Calculated properties

rhombohedral FeSb$_{3}$P$_{6}$O$_{24}$ (space group R3) | r2SCAN+U | hole mass (in the ab plane) 19 m_e | hole mass (along c) 5.6 m_e
triclinic Ag$_{2}$BaTe$_{2}$ (space group P-1) | r2SCAN+rVV10 | hole mass (at 23° from the normal to the ac plane) 0.42 m_e | hole mass (at 20° from c) 1.1 m_e | hole mass (at 15° from a) 1.1 m_e
trigonal IrMnPbO$_{6}$ (space group P-31c) | r2SCAN+U | hole mass (in the ab plane) 0.62 m_e | hole mass (along c) 0.51 m_e
triclinic Na$_{2}$BaSe$_{2}$O$_{6}$ (space group P-1) | DFT (r2SCAN) | hole mass (at 27° from the normal to the ac plane) 3.9 m_e | hole mass (at 10° from a) 4.8 m_e | hole mass (at 10° from [1−1−1]) 6.9 m_e
monoclinic MnLi$_{2}$Na$_{2}$O$_{4}$ (space group C2/m) | r2SCAN+U | hole mass (along b) 1.3 m_e | hole mass (at 6° from the normal to the ab plane) 2.5 m_e
rhombohedral SnAl$_{2}$MgO$_{6}$ (space group R3) | DFT (r2SCAN) | hole mass (in the ab plane) 2.8 m_e | hole mass (along c) 3.5 m_e
orthorhombic Ni$_{3}$K$_{2}$Se$_{4}$ (space group Fddd) | DFT (r2SCAN) | hole mass (along a) 0.99 m_e | hole mass (along b) 1.0 m_e
tetragonal NH$_{4}$TlCl$_{4}$ (space group I4$_{1}$/a) | r2SCAN+rVV10 | hole mass (in the ab plane) 14 m_e | hole mass (along c) 2.7 m_e
Cu3HoO8Pb2Sr2 (space group P21/c, monoclinic) | DFT (r2SCAN) | hole mass (along b) 0.37 m_e | hole mass (along c) 0.47 m_e
rhombohedral Ho$_{2}$Cs$_{3}$Br$_{9}$ (space group R-3c) | r2SCAN+rVV10 | hole mass (in the ab plane) 1.8 m_e | hole mass (along c) 2.4 m_e
trigonal CrSrRbCl$_{6}$ (space group P-31c) | r2SCAN+U+rVV10 | hole mass (in the ab plane) 14 m_e | hole mass (along c) 6.7 m_e
monoclinic IrAsTe (space group P2$_{1}$/c) | DFT (r2SCAN) | hole mass (at 11° from [101]) 0.23 m_e | hole mass (at 11° from [10−1]) 0.28 m_e | hole mass (along b) 0.75 m_e
Ra2PoO (space group P4/nmm) | r2SCAN+rVV10 | hole mass (in the ab plane) 4.3 m_e | hole mass (along c) 0.38 m_e
TlFeCl3 (space group C2/m) | r2SCAN+U+rVV10 | hole mass (along b) 24 m_e | hole mass (at 28° from [10−1]) 41 m_e
rhombohedral K$_{4}$RuN$_{6}$O$_{12}$ (space group R-3) | DFT (r2SCAN) | hole mass (in the ab plane) 43 m_e
monoclinic PrPO$_{4}$ (space group P2$_{1}$/c) | DFT (r2SCAN) | hole mass (along b) 2.4 m_e | hole mass (at 5° from the normal to the ab plane) 7.3 m_e | hole mass (at 5° from a) 8.6 m_e
monoclinic TiHf$_{2}$Mg$_{3}$N$_{6}$ (space group C2/m) | DFT (r2SCAN) | hole mass (at 24° from [101]) 0.45 m_e | hole mass (along b) 0.53 m_e | hole mass (at 18° from [10−1]) 1.8 m_e
RaCe2MnS5 (space group I4/mcm) | DFT (r2SCAN) | hole mass (in the ab plane) 23 m_e
monoclinic Sr$_{4}$PSe$_{2}$Br (space group P2/m) | r2SCAN+rVV10 | hole mass (along b) 0.30 m_e | hole mass (at 2° from [101]) 1.6 m_e | hole mass (at 2° from [10−1]) 4.5 m_e
monoclinic ThCaK$_{2}$Se$_{4}$ (space group P2/m) | r2SCAN+rVV10 | hole mass (along b) 1.1 m_e | hole mass (at 16° from the normal to the bc plane) 1.2 m_e | hole mass (at 16° from c) 4.4 m_e
triclinic C$_{16}$H$_{15}$NO$_{3}$S (space group P-1) | r2SCAN+rVV10 | hole mass (at 6° from [1−10]) 3.4 m_e | hole mass (at 25° from [11−1]) 23 m_e | hole mass (at 2° from [111]) 48 m_e
orthorhombic NaOH·H$_{2}$O (space group Pbca) | r2SCAN+rVV10 | hole mass (along a) 6.9 m_e | hole mass (along c) 10 m_e | hole mass (along b) 29 m_e
tetragonal ThRb$_{2}$Br$_{2}$Cl$_{4}$ (space group I4/mmm) | r2SCAN+rVV10 | hole mass (in the ab plane) 3.7 m_e | hole mass (along c) 1.2 m_e
rhombohedral CaGeF (space group R-3m) | DFT (r2SCAN) | hole mass (in the ab plane) 2.7 m_e | hole mass (along c) 0.49 m_e
BaAgAs (space group P63/mmc) | r2SCAN+rVV10 | hole mass (in the ab plane) 0.14 m_e | hole mass (along c) 0.83 m_e
Nd3InS6 (space group Pnnm) | DFT (r2SCAN) | hole mass (along b) 0.86 m_e | hole mass (along c) 2.6 m_e | hole mass (along a) 3.4 m_e
tetragonal PbRbCsCl$_{4}$ (space group I4mm) | r2SCAN+rVV10 | hole mass (in the ab plane) 0.26 m_e
orthorhombic BiSr$_{4}$S$_{2}$ (space group Cmcm) | r2SCAN+rVV10 | hole mass (along c) 3.8 m_e | hole mass (along b) 7.0 m_e | hole mass (along a) 10 m_e
K3InSi2O7 (space group P63/mmc) | DFT (r2SCAN) | hole mass (in the ab plane) 1.4 m_e
monoclinic In$_{3}$BiSe$_{6}$ (space group P2$_{1}$/m) | r2SCAN+rVV10 | hole mass (at 14° from a) 1.1 m_e | hole mass (along b) 1.9 m_e | hole mass (at 14° from the normal to the ab plane) 2.7 m_e
NiTiF6 (space group R-3) | r2SCAN+U | hole mass (in the ab plane) 18 m_e | hole mass (along c) 10 m_e
tetragonal Fe$_{2}$Ba$_{3}$O$_{6}$ (space group I4/mmm) | r2SCAN+U | hole mass (in the ab plane) 0.93 m_e